First-principles data

Compound, Symmetry, System, Method, Result
rhombohedral SnInAlSrO6, #146, -, GGA-PBEsol, lowest zone-center optical phonon frequency (negative if imaginary) 129.3 cm-1; direction-averaged optical dielectric constant 4.305; directionally averaged long-wavelength refractive index 2.075; signed birefringence (nε − nω) -0.017
orthorhombic ZnCo2ZrHf, #44, uniaxially strained by +1.5% along [010], MACE-MPA-0 (machine-learned potential), lowest zone-center optical phonon frequency (negative if imaginary) 104.7 cm-1